First-principles data

bcc Mo Σ13(510)[001] symmetric tilt GB with Sn solute, replacing Mo, 3.95 solute atoms per nm²
functional: r2SCAN
d_min(Sn-Mo): 3.08 Å
nearest-neighbour Sn–Sn spacing (minimum): 3.15 Å
Q_Bader of solute Sn: -0.15 e
grain boundary expansion relative to the clean boundary, measured along the boundary normal: 0.23 Å